Computed values

Calculations on a Si_B-V_B pair in h-BN (at the measured lattice, charge -1, spin 1/2, about C1 symmetry) with PBEsol on HSE06 geometries yield a combined contribution of all boron atoms to the net spin magnetisation of 0.04 electrons, a combined contribution of all nitrogen atoms to the net spin magnetisation of 0.96 electrons and a combined contribution of all silicon atoms to the net spin magnetisation of 0.00 electrons.

With PBEsol on HSE06 geometries, we obtain for a B_C-B_Si pair in 3C-SiC (3C polytype, charge -1, spin 1/2, about C3v symmetry) a combined contribution of all boron atoms to the net spin magnetisation of 0.51 electrons, a combined contribution of all carbon atoms to the net spin magnetisation of 0.35 electrons and a combined contribution of all silicon atoms to the net spin magnetisation of 0.14 electrons.